{"formula": "rhombohedral ScFeCr₂O₆", "sg": "R3", "xc": "LAK", "remark": "not the ground state", "net magnetization [μ_B/atom]": 1.10}
{"formula": "Cr2HgN", "sg": "Pmmn", "xc": "optB86b-vdW", "net magnetization [μ_B/atom]": 0.62}
{"formula": "tetragonal TiFePt₂", "sg": "I4/mmm", "xc": "HSE", "net magnetization [μ_B/atom]": 0.82}
{"formula": "trigonal CsRbMgCrH₆", "sg": "P3m1", "case": "ferromagnetic", "xc": "TASK", "net magnetization [μ_B/atom]": 0.20}
{"formula": "Mn2NiAl3", "sg": "P4/mmm", "xc": "GGA-PBEsol", "net magnetization [μ_B/atom]": 0.70}
{"formula": "tetragonal Fe₇Al", "sg": "I4/mmm", "case": "(001) biaxial strain, ε = +3.6%", "xc": "WC", "net magnetization [μ_B/atom]": 2.01}
{"formula": "FeCo3Pt", "sg": "P21/m", "xc": "GGA-PBEsol", "net magnetization [μ_B/atom]": 1.59}
{"formula": "tetragonal MnF₂", "sg": "I4/mmm", "xc": "r²SCAN", "net magnetization [μ_B/atom]": 0.00}
{"formula": "orthorhombic Mn₅CuGe₂", "sg": "Amm2", "case": "uniaxial strain ε = -2% along [010]", "xc": "r²SCAN", "net magnetization [μ_B/atom]": 2.19}
{"formula": "full-Heusler ZrCo₂Ga", "sg": "Fm3̄m", "case": "(001) biaxial strain, ε = -1%", "xc": "DFT-LDA", "net magnetization [μ_B/atom]": 0.16}
{"formula": "monoclinic Fe₃Au₈", "sg": "C2/m", "case": "ferromagnetic", "xc": "rVV10", "net magnetization [μ_B/atom]": 0.84}
{"formula": "tetragonal Rb₂CrCl₂Br₂", "sg": "I4/mmm", "case": "magnetic moments reversed on every other (101) plane", "xc": "GGA-PBEsol", "net magnetization [μ_B/atom]": 0.00}
{"formula": "Ba2NbMoO6", "sg": "Fm-3m", "case": "at 20 GPa", "xc": "DFT-LDA", "remark": "not the ground state", "net magnetization [μ_B/atom]": 0.00}
{"formula": "β-O", "sg": "R3̄m", "case": "(0001) biaxial strain, ε = +1%", "xc": "rVV10", "net magnetization [μ_B/atom]": 1.00}
{"formula": "ScCoC", "sg": "P42/mmc", "case": "spins alternating (110) planes", "xc": "WC", "remark": "doubtful", "net magnetization [μ_B/atom]": 0.00}
{"formula": "tetragonal ZrRu₂N", "sg": "P4/nmm", "case": "with the lattice vectors of ZrNb₂N", "xc": "HSE", "net magnetization [μ_B/atom]": 0.24}
{"formula": "hexagonal TmNiGe", "sg": "P6₃/mmc", "xc": "HISS", "net magnetization [μ_B/atom]": 0.66}
{"formula": "cubic PbVO₃", "xc": "LDA+U", "net magnetization [μ_B/atom]": 0.20}
{"formula": "trigonal CoAg₃Au₃In₅", "sg": "P3m1", "xc": "PBEsol+SOC", "net magnetization [μ_B/atom]": 0.14}
{"formula": "cubic SnTiH₆", "sg": "Fm3̄m", "xc": "optB86b-vdW", "net magnetization [μ_B/atom]": 0.22}
{"formula": "orthorhombic Cr₂Ir₃Pt₃", "sg": "Fmmm", "case": "with the lattice vectors of Cr₂Co₃Ir₃", "xc": "r²SCAN", "net magnetization [μ_B/atom]": 0.54}
{"formula": "Fe6ZrGe4", "sg": "R-3m", "case": "spins parallel", "xc": "WC", "net magnetization [μ_B/atom]": 1.00}
{"formula": "tetragonal CoCu₂", "sg": "I4/mmm", "xc": "LDA (VWN)", "net magnetization [μ_B/atom]": 0.50}
{"formula": "trigonal Er₂CF₂", "sg": "P3̄m1", "xc": "DFT-LDA", "net magnetization [μ_B/atom]": 1.19}